DFT results

Calculations on orthorhombic SrHgPBr (Pmm2) (under uniaxial strain of -1% in the [001] direction) with PBE (remark: without LO-TO splitting) yield a highest-frequency Γ mode without LO–TO splitting of 329 1/cm.

Calculations on monoclinic PdCoGeSi (Pm) with PBE (remark: doubtful: it includes the strain energy of another functional's geometry) yield a formation enthalpy of -0.43 eV atom⁻¹.

With PET-OMat-S (machine-learned potential), we obtain for SbFeO3 (R3c) (remark: not the ground state) a modulus of rigidity (Hill average) of 21.34 GPa, a Young's modulus (Voigt–Reuss–Hill average) of 56.63 GPa, a C11 of 153.9 GPa, a C12 of 65.68 GPa, a C13 of 1.44 GPa and a C33 of 88.65 GPa.

Calculations on monoclinic KAgGeS3 (P21) with HSE06@PBE yield a calculated smallest valence-to-conduction band gap at the same k-point of 3.060 eV.

Calculations on orthorhombic LiSbO2 (Pmma) ((001)-plane biaxial strain: +1%) with PBE yield a longest center-to-vertex distance in the Sb coordination polyhedron of 2.236 Å and a lattice strain perpendicular to the (001) planes of -0.851 %.

With r²SCAN, we obtain for orthorhombic BaCuO2 (Cmmm) a volume of 15.3 Å^3/atom.

Experiment gives unstrained Fe2SiO4 (fayalite, Pnma) an ordered moment of 3.83 μB (for Fe, 35 K, M2 site, neutron diffraction). With LDA, we obtain for orthorhombic Fe2SiO4 (Fmm2) ([010]–[100] shear strain: +6.75%) a largest atomic spin magnetic moment of 3.240 μ_B, an elastic strain energy of -3.791 meV per atom and a shear stress component of 1.899 GPa.

Calculations on monoclinic In2P3 (C2/m) with PBEsol yield an avg. NN distance at the In site (2 neighbors) of 2.730 Å.

Calculations on Nb2WVO8 (Cmm2) (-1.5% biaxial strain in the (001) plane) with LAK yield an average DOS within approximately ±0.4 eV of the Fermi level of 0.231 states/eV per atom, a spin polarization around the Fermi energy of 37.97 % and a largest atomic spin magnetic moment of 2.037 μ_B.

Calculations on tetragonal SrPbSn2O6 (I-42m) with RPBE (remark: doubtful: it includes the strain energy of another functional's geometry) yield a formation enthalpy of -1.57 eV atom⁻¹.

With rigid-ion Morse (force field), we obtain for orthorhombic perovskite MgGeO3 a lowest ω_opt(Γ) (< 0 if imaginary) of 129.8 1/cm.

Calculations on SnHfSi2O8 (Pm) with PBEsol yield an avg. NN distance at the Hf site (6 neighbors) of 2.043 Å.